DFT results

According to r²SCAN, an O atom (bonded to 3 In and 1 Zn; 3.68 Å from the defect) at an O vacancy holding one H (charge +1; as H on metal; the missing O was bonded to 1 In and 3 Zn; nearest metals Zn at 2.0 Å, Zn at 2.1 Å, Zn at 2.4 Å, In at 2.5 Å and In at 3.0 Å) in amorphous 3:1:1 indium-gallium-zinc oxide (remark: such values missed their lab check; a learned potential made the glass) has a quadrupole coupling C_Q of ¹⁷O of 1.89 MHz and a field-gradient asymmetry η of 0.62.
According to r²SCAN, the O-site F dopant in amorphous InGaZnO (In/Ga/Zn = 3/2/1) (at an O site originally bonded to Ga at 1.97 Å, In at 2.12 Å, In at 2.19 Å, In at 2.22 Å) (remark: a learned potential made the glass; not checked against measurements; one site in one model) has a reaction energy of filling the O vacancy (negative if favourable) (from ½F2, charge 0 when empty and +1 when filled, Fermi level at the conduction band minimum) of -5.13 eV and a reaction energy of filling the O vacancy (negative if favourable) (from ½F2, charge +2 when empty and +1 when filled, Fermi level at the conduction band minimum) of -4.65 eV.
At the PBEsol on HSE06 geometries level, N on O's site next to a vacancy of O in monoclinic ZrO2 (P21/c) (charge 0, spin 1/2, on the O site with 4 Zr at a mean 2.21 Å and the O site with 3 Zr at a mean 2.09 Å, about C1 symmetry, nucleus: Zr with 7 O at 2.06 to 2.28 Å, 3.39 Å from the atom with the most spin) (remark: hardly checked against measurements for such a metal; much of the isotropic part may be the PAW potential's error; the isotropic part is numerically unsure by about 3 MHz; the orbital term is left out, and may be large; the isotropic part lacks core polarization) shows an isotropic ⁹¹Zr hyperfine coupling a of -8.98 MHz.
According to r²SCAN, an O atom (bonded to 2 Hf at 1.98 to 2.00 Å and 1 W at 2.12 Å; 2.2 Å into the amorphous HfO2 from the electrode's outer plane) in a stack of amorphous HfO2 MIM capacitor with W(110) electrodes (remark: one small model of the interface; the stack has a lower, rebuilt form) has a Bader charge of O (ground state) of -1.33 e and a gain of electrons on the atom with a core hole (in the bands within about 1 eV of the Fermi level) of -0.02.
At the ωB97M-V//ωB97X-D3(BJ) level, dissociative electron attachment to gas-phase CuCl(PF3) yielding Cu(PF3)⁻ + Cl (remark: not checked against measurements) shows a thermochemical threshold energy at 0 K of 3.70 eV.
At the LAK on r2SCAN geometries level, an O atom (bonded to 2 In, 1 Ga and 1 Zn; 3.53 Å from the defect) at an O vacancy holding one H (charge -1; as H on metal; the missing O was bonded to 2 In and 2 Zn; nearest metals In at 1.7 Å, Zn at 1.9 Å, Zn at 2.0 Å, Zn at 2.6 Å and Zn at 3.3 Å) in amorphous 1:1:2 indium-gallium-zinc oxide (remark: such values missed their lab check; a learned potential made the glass; it may ionize in a larger cell; metals trap two of the electrons, and in HSE06 such forms are almost never as stable as charge +1; includes a lasting rearrangement of the glass) shows a quadrupole coupling C_Q of ¹⁷O of -3.67 MHz.
According to transition-state theory on optB88-vdW//r2SCAN+rVV10, the reaction Ru(tmm)(CO)3 → Ru(tmm)(CO)2* + CO (Ru(tmm)(CO)3 = tricarbonyl(trimethylenemethane)ruthenium) at a full inhibitor layer of benzoic acid (bound by PhCOOH + NH2* → C7H5O2* + NH3; 4.3 per nm²), less one molecule per cell, on amorphous Si3N4 surface with 4.3 NH2 nm⁻² and 4.3 NH nm⁻² (1.16 nm² cell, gas at 10 Pa) (remark: not checked against measurements; a higher saddle may lie on the way; from a constrained structure, not a true saddle; its edge-sharing tetrahedra may be unusually reactive; one patch of a glass that a learned potential made; the slab has a lower form; with estimated vibrations) has a log10 of the net rate per site in s⁻¹, ignoring competing reactions (150 °C) of -28.5, a log10 of the net rate per site in s⁻¹, ignoring competing reactions (250 °C) of -23.1 and a log10 of the net rate per site in s⁻¹, ignoring competing reactions (350 °C) of -19.4.
At the HSE06 on r2SCAN geometries level, a Zn atom (bonded to 5 O; to 4 O without the defect; 3.70 Å from the defect) at an O vacancy (charge +2; the missing O was bonded to 1 In and 2 Ga; nearest metals Ga at 1.6 Å, Ga at 2.1 Å, In at 2.3 Å, In at 3.3 Å and Zn at 3.6 Å) in amorphous InGaZnO4 (cooled at 270 K/ps) (remark: such values missed their lab check; a learned potential made the glass; includes a lasting rearrangement of the glass) shows a quadrupole coupling C_Q of ⁶⁷Zn of 26.4 MHz.
At the r²SCAN level, P solute at the Σ3 (111)[1-10] STGB in fcc Rh (substituting for Rh 2.2 Å from the boundary plane, one solute atom per 0.75 nm²) (remark: this method missed its lab check) shows a segregation energy from a substitutional site in bulk Rh (negative if bound) of -0.07 eV.
According to r2SCAN+rVV10, wz-GaN:Mg,Hf with 25% Mg and 25% Hf as percentages of all cation sites (stress-free, one quasi-random Ga24Mg12Hf12N48 cell) (remark: not checked against measurements) has an electromechanical coupling kt² of 23.0 %.
According to PBEsol + transition-state theory with r2SCAN vibrations, a Pd vacancy in PdSi (palladium monosilicide) (Pnma, orthorhombic) (remark: the same calculation in r2SCAN missed its lab check on diffusion in compounds) has a log10 of the defect's own diffusion coefficient in cm²/s at 300 °C (along b) of -15.6.
According to HSE06 on r2SCAN geometries, a Zn atom (bonded to 4 O at 1.94 to 2.07 Å) in non-crystalline In-Zn oxide of metal composition In:Zn = 1:1 (defect-free, quenched sample 4) (remark: such values missed their lab check; a learned potential made the glass) has a quadrupole coupling C_Q of ⁶⁷Zn of 13.2 MHz.
According to optB88-vdW//rev-vdW-DF2, the elementary step Al(CH3CH(CH2)CH3)3Cl* + Ti(CH3)Cl2* → Al(CH3CH(CH2)CH3)2Cl* + Ti(CH3CH(CH2)CH3)(CH3)Cl2* on the Al termination of Al3Ti(110) (remark: the same calculation in rev-vdW-DF2 missed its lab check) has an activation barrier from the separately adsorbed reactants of 0.94 eV.
According to transition-state theory with Eckart tunneling on r2SCAN-D4//ωB97X-D3(BJ), the gas-phase ligand exchange SiCl4 + AlH3 → SiHCl3 + AlH2Cl (remark: not checked against measurements) has a log10 of the rate constant in cm³ molecule⁻¹ s⁻¹ (100 °C, high-pressure limit) of -13.6, a log10 of the rate constant in cm³ molecule⁻¹ s⁻¹ (200 °C, high-pressure limit) of -13.5, a log10 of the rate constant in cm³ molecule⁻¹ s⁻¹ (300 °C, high-pressure limit) of -13.5 and a log10 of the rate constant in cm³ molecule⁻¹ s⁻¹ (400 °C, high-pressure limit) of -13.4.
According to PBEsol + Landauer transport, O-decorated asymmetric Σ75 (3 -4 0)/(2 -11 10) GB (52.2°) in fcc Ir (lowest arrangement found, 5.41 solute atoms per nm²) (remark: the same calculation in r2SCAN missed its lab check on pure metals' clean boundaries; the solute changed the boundary's structure; a lower structure may exist) has a specific resistance added to the clean boundary's of 0.113 fΩ m², a specific resistance of 0.686 fΩ m², a mean electron reflection probability (incident from the (3 -4 0) grain) of 58.7 %, a mean electron reflection probability (incident from the (2 -11 10) grain) of 58.1 % and a Landauer conductance per area of 0.8511 ×10¹⁵ S/m².
According to PBEsol on r2SCAN geometries, an interstitial Bi in fluorinated silica glass (SiOF) containing 7% F (charge 0, mean over cells) (remark: not checked against measurements; the glass is a bond-switching model; charge or spin leaves the guest in some cells) has a barrier to migrate 10 Å from its lowest site of 1.70 eV.
At the PBE0-D3(BJ)/SMD//B3LYP-D4 level, Si–O bond scission in SiF3-OSi(OH)3, a molecular model of SiO2, via acidic hydrolysis with H3O⁺ in water (3 further explicit waters, etchant at 1 mol/L, associative path) (remark: this method missed its lab check; probably too high, as the hydronium must stay beside the bond) shows a Gibbs energy barrier at 25 °C (largest rise from the reactants or any minimum reached first) of 68.4 kJ/mol and a log10 of the Eyring rate per bond in s⁻¹ (25 °C, 1 mol/L of etchant) of 0.8.
At the HSE06 ΔSCF level, a Si atom (bonded to 1 H at 1.48 Å and 3 C at 1.84 to 1.88 Å; bonded to the added H; 0.9 Å into the 4H-SiC from the interface at the Si face (0001) of 4H-SiC) at interstitial H (charge +1; 0.6 Å into the amorphous SiO2 from the interface at the Si face (0001) of 4H-SiC) in a stack of SiO2 on the polar faces of 4H-SiC (remark: atoms' shifts narrowly missed their lab check; one small model of the interface; the frozen core made Si's shifts 12% too large in test molecules) shows a core-level Si 2p binding-energy shift (relative to the same atom without the defect) of 0.46 eV.
At the CCSD(T)//ωB97X-D3(BJ) level, dissociative electron capture by gaseous RuBr2(CO) to give RuBr(CO) + Br⁻ (remark: not checked against measurements; a ground state's spin is unsure) shows a thermochemical threshold energy at 0 K of -0.41 eV.
According to GGA-PBEsol, N substituting for O in a stack of amorphous Ta2O5 sandwiched between TiN(001) electrodes (2.1 Å from the electrode's outer plane at interface 1, at a site bonded to 2 Ta + 1 Ti, 8.6×10¹³ per cm²) (remark: one site in one model; not checked against measurements) has a formation energy at the electrode's Fermi level (against N2 molecules and O2 molecules) of 2.64 eV.
According to r2SCAN+rVV10, the etch step (*Si)2(*SiH)SiF + HF(g) + HF(g) → (*Si)2SiF2 + *SiH2 + HF(g) (HF breaking the Si-Si dimer bond, with a second HF as the proton's relay) on Si(100)-(2×1):H with one H on each dimer atom (1.18 nm² cell) (remark: not checked against measurements; other bonds change too) has a reaction energy (from the separated reactants to the adsorbed products, before desorption) of 0.06 eV.
According to ωB97M-V/SMD//B3LYP-D4, the aqueous oxidation of the Si-C bond of Si(OSiH3)3-CH3 (a cluster model of a low-k organosilicate) by HO2⁻ (3 further explicit waters, etchant at 1 mol/L, multistep oxidation) (remark: this method missed its lab check; probably too high, as this functional overestimates saddles with a long O-O bond) has a Gibbs energy barrier at 25 °C (largest rise from the reactants or any minimum reached first) of 120.8 kJ/mol, a log10 of the Eyring rate per bond in s⁻¹ (25 °C, 1 mol/L of etchant) of -8.4 and a log10 of the second-order Eyring rate constant per bond in L mol⁻¹ s⁻¹ (25 °C, dilute limit) of -8.4.
According to PBEsol on HSE06 geometries, Mg at the Si position neighboring a C vacancy in 4H-silicon carbide (P6_3mc, hexagonal) (4H polytype, charge +1, spin 1/2, on the hexagonal site of Si and the quasi-cubic site of C, about C1 symmetry, nucleus: Si with 4 C at 1.86 to 1.89 Å, 1.86 Å from the atom with the most spin) (remark: the isotropic part lacks core polarization) has an isotropic ²⁹Si hyperfine coupling a of 15.3 MHz and an axial ²⁹Si hyperfine coupling b (A∥ = a + 2b) of 0.04 MHz.
At the RPBE level, interstitial nitrogen atom at the 1/2⟨111⟩ edge dislocation in Fe (iron) (Im-3m, cubic) (Burgers vector 1/2⟨111⟩, line along ⟨112⟩, glide plane (110), one defect per 7.0 Å of line) shows a distance from N to its nearest atom (at the core) of 1.87 Å, a Löwdin charge of N (at the core) of -0.92 e, a distance of its best site from the core's centre of 1.8 Å and an excess Voronoi volume of its best site in the clean core of 5.7 %.
According to r²SCAN, V_O with added H near the a-Al2O3/a-InGa3Zn2O8 interface (0.3 Å into the amorphous InGa3Zn2O8 from interface 1) (remark: one site in one model; one charge is only metastable; the glass itself may hold the carrier; the passivant doesn't stay bonded at the defect; includes a wider rearrangement of the stack; its depth differs with its charge; the same calculation in HSE06 missed its lab check) has a transition level above valence band of amorphous InGa3Zn2O8 (+3/+1) of 1.96 eV.
According to HSE06 on r2SCAN geometries, an O atom (bonded to 1 In and 3 Zn; 3.58 Å from the defect) at an O vacancy holding one H (charge +1; as H on metal; the missing O was bonded to 2 In and 1 Ga; nearest metals Ga at 1.8 Å, In at 2.1 Å, In at 2.2 Å, Ga at 3.1 Å and Ga at 3.2 Å) in amorphous In-Ga-Zn oxide (In:Ga:Zn = 1:3:2) (remark: such values missed their lab check; a learned potential made the glass) has a quadrupole coupling C_Q of ¹⁷O of -3.92 MHz.
According to transition-state theory on ωB97M-V//r2SCAN+rVV10, the reaction PhCOOH → C7H5O2* + H* (by O-H scission, opening one of the surface's Si-O bonds; PhCOOH = benzoic acid) on methyl-terminated amorphous SiO2 with residual OH (2.8 Si-CH3 and 1.4 OH per nm²), a model of SiOCH (1.45 nm² cell, gas at 10 Pa) (remark: r2SCAN+rVV10 missed its lab check on sticking probabilities; one patch of a glass that a learned potential made; the product can fall back, so it assumes a further step that takes 1 s; the slab may have a lower form; with estimated vibrations) has a log10 of the net rate per site in s⁻¹, ignoring competing reactions (150 °C) of -14.8, a log10 of the net rate per site in s⁻¹, ignoring competing reactions (250 °C) of -14.8, a log10 of the net rate per site in s⁻¹, ignoring competing reactions (350 °C) of -14.7 and a log10 of the net rate per site in s⁻¹, ignoring competing reactions (450 °C) of -14.7.
According to RPBE + defect scattering theory, a F interstitial in RhAl (rhodium aluminide) (Pm-3m, cubic) (remark: not checked against measurements) has a residual resistivity in the dilute limit of 7.76 μΩ cm per at.%.
According to PW6B95-D3(BJ)//ωB97X-D3(BJ), the exchange reaction SiH3N(CH3)2(g) + Al(CH3)2Cl(g) → SiH2ClN(CH3)2(g) + AlH(CH3)2(g) (remark: not checked against measurements; the saddle lies below the separated products) has an activation enthalpy at 298 K (from separated reactants, singlet path) of 30.1 kJ/mol.
According to HSE06 on r2SCAN geometries, interstitial H (charge 0; as H on metal; nearest metals Zn at 1.7 Å, Zn at 1.9 Å, Zn at 2.9 Å, Zn at 3.0 Å and Ga at 3.1 Å) in non-crystalline Ga-Zn oxide of metal composition Ga:Zn = 1:2 (remark: not checked against measurements; a learned potential made the glass; this form is never the stable one in HSE06) has a standard deviation of the whole ESR pattern from In, Ga and H hyperfine splittings of 14.6 mT, a standard deviation of the whole ESR pattern from In, Ga and H hyperfine splittings (without the nucleus that adds most) of 1.5 mT and a participation ratio of the spin (as a share of a cell of about 160 atoms) of 0.040.
At the RPBE//rev-vdW-DF2 level, Mo(CH2CHCHCH2)* → Mo(CH2CHCHCH)* + H* on Mo(110) shows an activation barrier from the adsorbed reactant of 0.69 eV.
According to scalar-relativistic CCSD(T), a neutral Al atom interacting with a neutral Cu atom in vacuum (lowest electronic state found, relative to the separate atoms) (remark: not checked against measurements) has an interaction energy (1.1 Å apart) of 33.75 eV, an interaction energy (1.2 Å apart) of 21.42 eV, an interaction energy (1.3 Å apart) of 13.70 eV, an interaction energy (1.4 Å apart) of 8.395 eV, an interaction energy (1.5 Å apart) of 4.824 eV and an interaction energy (1.6 Å apart) of 2.362 eV.